First-principles data

Fe6Si (space group R-3m, rhombohedral), spin-polarized, FM
functional: DFT-PBEsol
ΔH_f: -0.22 eV/atom

ScAlTe3 (space group Cmc21)
functional: rev-vdW-DF2
ΔH_f: -0.83 eV/atom

AsS3Sb3Te3 (space group Pm, monoclinic)
functional: rMS-RPBEl
remark: doubtful: it includes the strain energy of another functional's geometry
ΔH_f: -0.04 eV/atom

Nb2IrGa3 (space group R-3m)
functional: DFT-HSE06
remark: doubtful: it includes the strain energy of another functional's geometry
ΔH_f: -0.51 eV/atom

CsI5Zn2 (space group C2, monoclinic)
functional: SevenNet-l3i5 (machine-learned potential)
ΔH_f: -0.99 eV/atom

Cu3FeSc4 (space group Pmmm, orthorhombic)
functional: DFT-PBEsol
ΔH_f: -0.23 eV/atom

Ba3O3S4Ta2 (space group P63, hexagonal)
functional: optB86b-vdW
remark: doubtful: it includes the strain energy of another functional's geometry
ΔH_f: -2.35 eV/atom

C5TaZr4 (space group I4/m, tetragonal)
functional: MS0
remark: doubtful: it includes the strain energy of another functional's geometry
ΔH_f: -0.84 eV/atom

SnBr2I2 (space group C2/c)
functional: DFT (LDA)
remark: doubtful: it includes the strain energy of another functional's geometry
ΔH_f: -0.88 eV/atom

Zn2Hf2GeO8 (space group C2/m)
functional: DFT-r2SCAN
ΔH_f: -2.58 eV/atom

Nb10Pb7 (space group P-31m, trigonal)
functional: rev-vdW-DF2
remark: doubtful: it includes the strain energy of another functional's geometry
ΔH_f: 0.30 eV/atom

Hf8Pt (space group I4/mmm, tetragonal)
functional: DFT (LDA)
remark: doubtful: it includes the strain energy of another functional's geometry
ΔH_f: -0.13 eV/atom

La2Rh4GaAl3 (space group P-4m2)
functional: DFT-PBEsol
ΔH_f: -0.83 eV/atom

In5AlAs6 (space group Pm)
functional: BEEF-vdW
ΔH_f: -0.25 eV/atom

Co8Ni (space group I4/mmm, tetragonal)
functional: DFT-r2SCAN
ΔH_f: -0.02 eV/atom

PtPd3Ge2 (space group P-6m2)
functional: LAK
remark: doubtful: it includes the strain energy of another functional's geometry
ΔH_f: -0.31 eV/atom